[DFT (r2SCAN)] Th2Tl in I4/mcm: formation energy = -0.17 eV per atom
[hybrid DFT (HSE06)] WMo2Se4S2 in P3m1, trigonal: calculated least direct gap = 0.94 eV
[DFT (LDA)] CuScOSe in P4/nmm, tetragonal: calculated band gap = 1.25 eV
[r²SCAN, for the best-conducting or the mean polarisation] ScAlB4 in Pbam, orthorhombic (remark: above a zero of ε1 at 3.78 eV that is too damped to count): energy of the lowest plasmon for the best-conducting or the mean polarisation = 20.78 eV
[HSE06+D3] ZrBr4 (zirconium(IV) bromide) in P2/c, monoclinic: volume = 31.4 Å³ per atom
[r²SCAN+rVV10] Na2PdC2 in P-3m1, trigonal: volume = 17.6 Å³ per atom
[rev-vdW-DF2] SnICl in Pca21, orthorhombic: net magnetic moment = 0.00 μB per atom
[hybrid DFT (HSE06)] ZnAs2 (zinc diarsenide) in I4122, tetragonal: calculated band gap = 1.10 eV [observed: ZnAs2 (P21/c): band gap 0.92 eV]